First-principles data

formula & system & theory & mean Bader charge of Ti [e] & mean Bader charge of Zr [e] & mean Bader charge of O [e] \\
\hline
polar orthorhombic (Pca21) ZrO2 with Ti on 6.25% of the cation sites & clamped to the polar phase's (001) plane at -2% biaxial strain, in its own lowest orientation, one quasi-random Zr30Ti2O64 cell & r²SCAN+rVV10 & 2.35 & 2.69 & -1.33 \\